DFT results

At the r2SCAN+rVV10 level, Cs2Cu2TiS4 (P42/mcm) shows a hole effective mass in the ab plane of 1.4 mₑ and a hole effective mass along the c axis of 5.0 mₑ. At the r²SCAN level, ZrGeO4 (I4_1/a) shows a bulk modulus of 228 GPa. In the lab, it shows a bulk modulus of 238 GPa. At the r2SCAN+U level, AgNiInF6 (P-31c) shows a largest sphere-integrated spin magnetic moment of 1.75 μB. At the r²SCAN level, Ni3P (P42/n) shows a Ni 3d contribution to N(EF) in states per eV per Ni atom of 0.60 and a P 3p contribution to N(EF) in states per eV per P atom of 0.26. At the r²SCAN level, Sr2BiNbO6 (P4mm) shows a hole effective mass in the ab plane of 6.8 mₑ and a hole effective mass along the c axis of 0.20 mₑ. According to r2SCAN+U, Ag2NiRhF8 (P2/m) has an electric field gradient Vzz at Ag of -5.65 ×10²¹ V/m², an Ag-site field-gradient asymmetry parameter of 0.98, an electric field gradient Vzz at Ni of -6.50 ×10²¹ V/m², a Ni-site field-gradient asymmetry parameter of 0.06, a Ni NQCC (absolute value) of 25.5 MHz and a Ni NQR frequency ν_NQR (highest line) of 12.7 MHz. At the r²SCAN level, Ba2Ir2As2N (P-1) shows a density of states at the Fermi energy of 0.43 per eV per atom. At the r²SCAN level, Fe2Ni9Zn (P4/mmm) shows an interband ε2 at 0.5 eV of 33, an interband ε2 at 0.75 eV of 35, an interband ε2 at 1 eV of 35, an interband ε2 at 1.25 eV of 36, an interband ε2 at 1.5 eV of 44 and an interband ε2 at 2 eV of 29. According to r²SCAN, Ca4RhAg (C2/c) has an interband ε2 at 3 eV of 5.2 and an interband ε2 at 5 eV of 3.1. At the r²SCAN level, VNiGa2 (P4/mmm) shows a real part of the dielectric function at 633 nm of 8.0 and a dielectric loss factor ε″ at 633 nm wavelength of 20. At the r²SCAN level, Ba2SrAl2Si2 (Immm) shows a density of states at the Fermi energy of 0.31 per eV per atom. At the r²SCAN level, TaNi9Ge2 (P4/mmm) shows a mean atomic volume of 11.4 Å3/atom. At the r2SCAN+rVV10 level, C7H8N2O2 (P-1) shows a C45 of -4.5 GPa, a C46 of -1.0 GPa and a C56 of 4.2 GPa. According to r2SCAN+U shifted to the HSE06 gap, Ba2CaV2Si4O14 (P1) has a long-wavelength refractive index of 1.72, a high-frequency dielectric constant of 2.96, a real refractive index (589 nm) of 1.74, a birefringence Δn at long wavelengths of 0.082, a double refraction for 589 nm light of 0.090 and a νd of 47. According to r2SCAN+rVV10, AgOs2F12 (P-1) has a silver site moment of -0.25 μB and an osmium site moment of 1.20 μB. According to r2SCAN+U, CaYMn2O6 (Pmn2_1) has a number of electrons in occupied 4d states per Y atom of 1.2, an EF-referenced center of mass of the occupied Y 4d partial DOS of -4.26 eV, a number of electrons in occupied 3d states per Mn atom of 4.9, an EF-referenced center of mass of the occupied Mn 3d partial DOS of -4.69 eV, a number of electrons in occupied 2p states per O atom of 5.1 and an EF-referenced center of mass of the occupied O 2p partial DOS of -3.80 eV. According to r²SCAN, Ga3Sn5 (Cmmm) has an average Ga Bader charge of -0.03 e and an average Sn Bader charge of 0.02 e. According to r²SCAN, PdCu4Ge (C2/m) has a number of electrons in occupied 4p states per Ge atom of 3.3 and an EF-referenced center of mass of the occupied Ge 4p partial DOS of -4.48 eV. At the HSE06 level, SrRuF6 (R-3m) shows a theoretical smallest valence-to-conduction band separation at the same k-point of 2.54 eV. At the r2SCAN shifted to the HSE06 gap + SOC level, NaTlTeCl6 (P-31c) shows a theoretical absorption onset relative to the band gap of 0.05 eV, a threshold energy for direct absorption of 10 per micrometer of 3.26 eV, a direct contribution to the absorption coefficient at 589 nm of 0.00 per μm and an ideal PCE at 0.5 μm absorber thickness (direct transitions only) of 8.8 %. According to r²SCAN, Li4Ge (P2_13) has a heat of formation of -0.34 eV per atom. At the r2SCAN+rVV10 shifted to the HSE06 gap level, Cs4Y3UTe8 (R-3m) shows an ordinary-ray index of refraction at a wavelength of 589 nm of 2.41 and a refractive index along the c axis at 589 nm of 2.40. According to r²SCAN, Ni2PtGe (I4/mcm) has a bulk modulus of 209 GPa. At the r2SCAN+rVV10 shifted to the HSE06 gap level, GdBr2F (P6_3/mmc) shows an ordinary-ray index of refraction at a wavelength of 589 nm of 1.93 and a refractive index along the c axis at 589 nm of 1.92.